Computed values

crystal, symmetry, functional, remark, result
monoclinic Pb7S2Br10, "Pm, no. 6", r2SCAN+rVV10, -, magnetization M 0.0 μB per atom
cubic Ti2TaMo, "F-43m, no. 216", r2SCAN+rVV10, -, theoretical E_gap 0.0 eV
CaU2N4, R-3m, r2SCAN, the magnetic order is undecided, maximum atomic magnetic moment μ_max 0.90 Bohr magnetons; net magnetization 0.24 T; absolute value of the spin polarization at E_F 100 %; energetic preference for ferromagnetism over the lowest-lying alternative ordering 2 meV per magnetic atom
filled skutterudite YFe4P12, -, r2SCAN, -, heat of formation -0.5 eV per atom
rhombohedral BiCrO3, "R3c, no. 161", r2SCAN+U, -, theoretical E_g^dir 2.78 eV
antifluorite Mg2C, -, r2SCAN, -, volume 13 Å3/atom
monoclinic Ti4Nb2C3Cl6, "C2/m, no. 12", r2SCAN+D4, -, heat of formation -1.5 eV per atom
rhombohedral K2Sn2O3, "R-3m, no. 166", PBE, -, heat of formation -1.4 eV per atom
monoclinic CsAg3Se2, "C2/m, no. 12", HSE06, -, theoretical E_g^dir 1.28 eV
monoclinic Cs2PbBrF5, "Cm, no. 8", derived from G0W0 from HSE06, -, G0W0 correction to the HSE06 band gap 2.26 eV
trigonal BaNi2PtO6, "P312, no. 149", PBE+U, the magnetic order is undecided, magnetization M 0.2 μB per atom
trigonal AgSbP2S6, "P-31c, no. 163", HSE06, -, theoretical E_gap 2.1 eV
monoclinic Pd3Zn4, "C2/m, no. 12", r2SCAN, -, theoretical E_gap 0.0 eV
Cu3MnO4, Pmma, r2SCAN, -, theoretical E_gap 0.5 eV
Rb3CrBr3Cl2, P63/mcm, "a learned potential, which relaxed it where DFT didn't", -, "MLIP equilibrium volume V_0 29.73 Å3/atom; formation energy (MLIP relaxation, no DFT) -1.713 eV per atom; energy above hull (E_hull) from relaxation with only a machine learning interatomic potential 113 meV/atom"
Na2FeIO6, P21/c, r2SCAN+U, -, calculated density 4.94 g/cm³; energy relative to competing phases -13 meV/atom